{"formula": "TaTiZrB6", "sg": "P6mm, #183", "xc": "r²SCAN", "mean atomic volume [Å3/atom]": 9.3}
{"formula": "Pd4RuTi3", "sg": "P4/mmm, #123", "xc": "r²SCAN", "G-modulus [GPa]": 62, "Young's modulus E [GPa]": 169}